Calculated properties

With rev-vdW-DF2//r2SCAN+rVV10, we obtain for the reaction RuO4 → RuO3* + O* on Ru(0001), with a quarter layer of O in hcp hollows (2×2) (1.01 nm² cell) (remark: r2SCAN+rVV10 missed its lab check on barriers; its electronic state is in doubt) a transition-state energy (relative to the separated reactants) of -2.81 eV.
Calculations on the reaction N-H* + Si2Cl6 → N-SiCl3* + SiHCl3 on a-Si3N4 surface bearing 4.3 NH2 groups and 4.3 NH groups per nm² (cell footprint 1.16 nm²) with rev-vdW-DF2//r2SCAN+rVV10 (remark: r2SCAN+rVV10 missed its lab check on barriers; a higher saddle may lie on the way; its edge-sharing tetrahedra may be unusually reactive; one patch of a glass that a learned potential made; the slab has a lower form) yield a transition-state energy (relative to the separated reactants) of -0.43 eV.
With ωB97M-V//r2SCAN+rVV10, we obtain for the reaction [CHO2]* + Ru(tmm)(CO)3 → [CHO2]Ru(tmm)(CO)2* + CO (Ru(tmm)(CO)3 = tricarbonyl(trimethylenemethane)ruthenium) at a full inhibitor layer of HCOOH (bound by HCOOH + OH* → CHO2* + H2O; 1.4 per nm²) on methyl-terminated amorphous SiO2 with residual OH (2.8 Si-CH3 and 1.4 OH per nm²), a model of SiOCH (cell footprint 1.45 nm²) (remark: not checked against measurements; an unconfirmed saddle; one patch of a glass that a learned potential made; the slab may have a lower form) a transition-state energy (relative to the separated reactants) of 1.36 eV and an activation barrier (from the adsorbed state) of 1.92 eV.
With r2SCAN+rVV10, we obtain for the reaction HfCp(NMe2)3 → Hf(C5H5)(NMe2)2* + NMe2* (HfCp(NMe2)3 = (cyclopentadienyl)tris(dimethylamido)hafnium) at a full inhibitor layer of HCOOH (bound by HCOOH → CHO2* + ½ H2; 7.4 per nm²), less one molecule per cell, on clean W(110) (cell footprint 1.48 nm²) (remark: not checked against measurements; from a constrained structure, not a true saddle; the inhibitors move aside, over an unknown barrier) a transition-state energy (relative to the separated reactants) of 2.70 eV, an activation barrier (from the adsorbed state) of 3.74 eV and a shift of the transition-state energy by the inhibitor (inhibited less uninhibited surface, each at its best site) of 5.67 eV.